r2SCAN predicts that Cr$_3$PtV$_4$ [P4/mmm] (remark: metallic, and in good metals electrons carry most of the heat) has a Pugh ratio (K/G) of 1.56, a longitudinal wave velocity of 5.60 km s⁻¹, a sound velocity v$_T$ (shear mode) of 3.29 km s⁻¹, an average sound velocity of 3.65 km s⁻¹, a Debye characteristic temperature of 460 K and a minimum phonon thermal conductivity of 1.2 W/(m·K).

r2SCAN gives La$_4$N$_5$Zr [I4] (remark: metallic, and in good metals electrons carry most of the heat) a Pugh ratio (K/G) of 1.82, a longitudinal wave velocity of 5.65 km s⁻¹, a sound velocity v$_T$ (shear mode) of 3.18 km s⁻¹, an average sound velocity of 3.54 km s⁻¹, a Debye characteristic temperature of 408 K and a minimum phonon thermal conductivity of 1.0 W/(m·K).

r2SCAN gives Bi$_4$O$_{11}$V$_2$ [P$\bar{1}$] a Pugh ratio (K/G) of 1.38, a longitudinal wave velocity of 3.77 km s⁻¹, a sound velocity v$_T$ (shear mode) of 2.29 km s⁻¹, an average sound velocity of 2.53 km s⁻¹, a Debye characteristic temperature of 308 K and a minimum phonon thermal conductivity of 0.78 W/(m·K).

r2SCAN gives La$_2$NiS$_5$Ti [Cmc2$_1$] a Pugh ratio (K/G) of 2.01, a longitudinal wave velocity of 5.24 km s⁻¹, a sound velocity v$_T$ (shear mode) of 2.86 km s⁻¹, an average sound velocity of 3.19 km s⁻¹, a Debye characteristic temperature of 349 K and a minimum phonon thermal conductivity of 0.82 W/(m·K).

r2SCAN predicts that V4W3Mo4 [I4/mmm] (remark: metallic, and in good metals electrons carry most of the heat) has a Pugh ratio (K/G) of 2.62, a longitudinal wave velocity of 5.77 km s⁻¹, a sound velocity v$_T$ (shear mode) of 2.90 km s⁻¹, an average sound velocity of 3.25 km s⁻¹, a Debye characteristic temperature of 395 K and a minimum phonon thermal conductivity of 1.1 W/(m·K).

r2SCAN predicts that CoIn$_4$Sr [Pmma] (remark: metallic, and in good metals electrons carry most of the heat) has a Pugh ratio (K/G) of 1.53, a longitudinal wave velocity of 3.67 km s⁻¹, a sound velocity v$_T$ (shear mode) of 2.17 km s⁻¹, an average sound velocity of 2.41 km s⁻¹, a Debye characteristic temperature of 250 K and a minimum phonon thermal conductivity of 0.54 W/(m·K).

r2SCAN predicts that rosiaite (lead metaantimonate) has a Pugh ratio (K/G) of 2.22, a longitudinal wave velocity of 4.97 km s⁻¹, a sound velocity v$_T$ (shear mode) of 2.64 km s⁻¹, an average sound velocity of 2.95 km s⁻¹, a Debye characteristic temperature of 358 K and a minimum phonon thermal conductivity of 0.95 W/(m·K).

r2SCAN gives CaIn2O4 [Fd-3m] a Pugh ratio (K/G) of 3.32, a longitudinal wave velocity of 5.87 km s⁻¹, a sound velocity v$_T$ (shear mode) of 2.72 km s⁻¹, an average sound velocity of 3.07 km s⁻¹, a Debye characteristic temperature of 376 K and a minimum phonon thermal conductivity of 1.1 W/(m·K).